Compound	System	Theory	Remark	²⁵Mg A-tensor eigenvalue closest to zero [MHz]	²⁵Mg A-tensor eigenvalue ranked second by absolute value [MHz]	Magnesium-25 hyperfine interaction along the principal axis of strongest coupling [MHz]
B1 MgO	substitutional Li impurity at the Mg site, charge 0, spin 1/2, about C4v symmetry, nucleus: Mg with 6 O at 2.01 to 2.21 Å, 2.21 Å from the atom with the most spin	HSE06 hybrid DFT	HSE06, which gave the structure, may spread the hole too far; the isotropic part lacks core polarization	4.97	6.90	6.90